Calculated properties

With PET-MAD-S 1.6 (machine-learned potential), we obtain for Sr2Mg3GaSn4 [P-4m2] a ΔHf of -0.42 eV atom⁻¹.